We ran r2SCAN+SOC on Ca2MgCo2 (Immm, no. 71) and found that its net magnetic moment μ is 0.34 μ_B/atom.